{"compound": "hydroxylated m-ZrO2(-111) at a bridging OH coverage of 4.5 nm⁻²", "system": "surface Zr atom (bonded to 6 O; 1.4 Å below the adsorbate-free surface's top heavy atom) beside intact adsorbed NH3, adsorption density 0.75 nm⁻²", "method": "r2SCAN ΔSCF on r2SCAN+rVV10 geometries", "remark": "its lab check passed, but had no case like this; a bond of the surface opens; less sure for a transition metal in a compound", "Zr 3d5/2 binding energy shift relative to the substrate peak [eV]": 0.35, "Zr 3d5/2 core-level shift excluding final-state screening, relative to the same line of the substrate [eV]": 0.25, "final-state contribution to the Zr 3d5/2 core-level shift relative to the substrate peak [eV]": 0.10}